{"formula": "Fe4Rh5Zn", "sg": "P4/mmm", "case": "(110) surface, 8.4 Å film", "xc": "hybrid DFT (HSE06)", "electron work function [eV]": 4.6}
{"formula": "Co2PtSi2", "sg": "P4/mbm", "case": "(100) surface, 16.5 Å film", "xc": "DFT (r2SCAN)", "remark": "doubtful: a missing or small moment may come from starting with too little spin, or none", "electron work function [eV]": 4.9}
{"formula": "cubic IrK2Br6 (1 1 1) surface", "case": "11.7 Å film", "xc": "hybrid DFT (HSE06)", "remark": "doubtful: the cells may be in different spin or electronic states, so their differences needn't come from the stated change", "electron work function [eV]": 6.6}
{"formula": "TaHf2Se6", "case": "free-standing 2D crystal", "xc": "rMS-RPBEl", "electron work function [eV]": 4.8}
{"formula": "Al5IrFe4", "case": "film with its surfaces parallel to the (110) planes, about 8 Å thick, with Ga for the outermost Al", "xc": "HSE12", "remark": "doubtful", "electron work function [eV]": 4.8}
{"formula": "orthorhombic IrSr2O3 (1 0 0) surface", "sg": "#71", "case": "5.5 Å film", "xc": "BEEF-vdW", "electron work function [eV]": 3.6}
{"formula": "ScRhCuSi2", "sg": "I-4m2", "case": "(100) surface, 5.7 Å film", "xc": "DFT (r2SCAN)", "electron work function [eV]": 4.4}
{"formula": "ZrNb2Te6", "sg": "C2/m", "case": "sheet, 1 layer", "xc": "HSE06+D3(BJ)", "electron work function [eV]": 4.8}
{"formula": "tetragonal AlCr4V (1 0 1) surface", "sg": "#123", "case": "10.9 Å film", "xc": "DFT (r2SCAN)", "remark": "doubtful", "electron work function [eV]": 3.9}
{"formula": "tetragonal Al2Co5Ti3 (1 1 0) surface", "sg": "#123", "case": "4.1 Å film", "xc": "r²SCAN+rVV10", "remark": "doubtful", "electron work function [eV]": 4.5}
{"formula": "monoclinic GaIn5As2Sb4 (1 0 0) surface", "sg": "#5", "case": "20.1 Å film", "xc": "DFT (LDA)", "electron work function [eV]": 4.6}
{"formula": "NiPt2W", "case": "film with its surfaces parallel to the (100) planes, about 10 Å thick ({110} on the underlying tetragonal axes)", "xc": "DFT (r2SCAN)", "electron work function [eV]": 5.4}
{"formula": "orthorhombic Ti6O (1 0 0) surface", "sg": "#65", "case": "8.8 Å film", "xc": "BEEF-vdW", "electron work function [eV]": 4.3}
{"formula": "AlAu2", "case": "film with its surfaces parallel to the (001) planes, about 11 Å thick", "xc": "optPBE-vdW", "electron work function [eV]": 4.8}
{"formula": "Ca2AgGaN", "sg": "P21/m", "case": "(001) surface, 22.1 Å film", "xc": "hybrid DFT (HSE06)", "electron work function [eV]": 2.5}
{"formula": "Ir2Al8Ge", "sg": "C2/m", "case": "(010) surface, 21.4 Å film", "xc": "hybrid DFT (HSE06)", "electron work function [eV]": 4.3}
{"formula": "NaBa2RuO6", "sg": "Fm-3m", "case": "(110) surface, 8.7 Å film", "xc": "DFT (r2SCAN)", "electron work function [eV]": 4.8}
{"formula": "tetragonal CoTe", "sg": "#129", "case": "free-standing 2D crystal, 3 layers", "xc": "rVV10", "electron work function [eV]": 4.2}
{"formula": "VRh3", "sg": "Pm-3m", "case": "(311) surface, 4.5 Å film", "xc": "hybrid DFT (HSE06)", "electron work function [eV]": 4.9}
{"formula": "orthorhombic Sn3Mg4 (1 0 0) surface", "sg": "#71", "case": "4.9 Å film", "xc": "hybrid DFT (HSE06)", "electron work function [eV]": 3.9}
{"formula": "Ta2NbGa2", "sg": "P4/mbm", "case": "(100) surface, 13.7 Å film", "xc": "DFT (r2SCAN)", "electron work function [eV]": 4.4}
{"formula": "Ti2Au3", "sg": "P4/nmm", "case": "(100) surface, 6.7 Å film", "xc": "DFT (r2SCAN)", "remark": "doubtful", "electron work function [eV]": 4.1}
{"formula": "hexagonal AlCuLu (10-10) surface", "sg": "#189", "case": "18.1 Å film", "xc": "r²SCAN+SOC", "electron work function [eV]": 3.5}
{"formula": "tetragonal TaCrC2 (1 1 0) surface", "sg": "#123", "case": "6.5 Å film", "xc": "DFT (r2SCAN)", "remark": "doubtful", "electron work function [eV]": 4.1}
{"formula": "V3Ru", "sg": "Fm-3m", "case": "(110) surface, 4.2 Å film", "xc": "r²SCAN+SOC", "electron work function [eV]": 4.6}
{"formula": "SrMgZn", "sg": "P-6m2", "case": "(11-20) surface, 12.0 Å film", "xc": "DFT-PBEsol", "electron work function [eV]": 3.1}
{"formula": "monoclinic Sn2CuPdLa (0 1 0) surface", "sg": "#11", "case": "11.1 Å film", "xc": "AM05", "electron work function [eV]": 3.7}
{"formula": "ZrW4Mo5", "sg": "P4/mmm", "case": "(110) surface, 8.9 Å film", "xc": "hybrid DFT (HSE06)", "electron work function [eV]": 4.7}
{"formula": "tetragonal In3Y4Mg (1 0 0) surface", "sg": "#139", "case": "13.1 Å film", "xc": "N12", "electron work function [eV]": 3.4}
{"formula": "orthorhombic Zn3Tb (0 0 1) surface", "sg": "#62", "case": "4.9 Å film", "xc": "EV93", "electron work function [eV]": 2.6}
{"formula": "Fe2CoAl", "sg": "F-43m", "case": "(110) surface, 4.0 Å film", "xc": "DFT (r2SCAN)", "electron work function [eV]": 4.7}
{"formula": "ordered HfS1.5Te0.5", "case": "point defect Sb_Te in a sheet, 1 in 6", "xc": "GAM", "remark": "doubtful", "electron work function [eV]": 5.1}